Computed values

SiMnSe$_4$ (space group C2/m, monoclinic), under biaxial strain of +0.5% in the (100) plane by HSE12s -> net magnetic moment 0.50 μB/atom